LiTaO3 (R3c), LiNbO3-type structure, in shear on (01-12) along [01-1-1], other stresses relaxed by r²SCAN → strain perpendicular to the slip plane at a shear strain of 14.9% 0.7 %, strain perpendicular to the slip plane at a shear strain of 15.8% 0.8 %
perovskite-structured SrTiO<sub>3</sub>, (110) film biaxially strained by +0.5%, space group P1, axes a<sub>pc</sub> ≤ b<sub>pc</sub>, single-domain state at 0 K, mechanically clamped by r2SCAN+rVV10 with PBEsol's Born charges and ε∞ (remark: this method missed its lab check; a very soft mode makes the permittivity uncertain normal to the film; functionals disagree over twofold along one direction; functionals disagree on how polar it is; the cell is polar, so this may be a frozen ferroelectric's response; its symmetry isn't settled; omits the quantum motion that keeps real SrTiO3 non-polar) → smallest principal component of the static permittivity tensor 136, intermediate principal static relative permittivity 570, largest principal static dielectric constant 740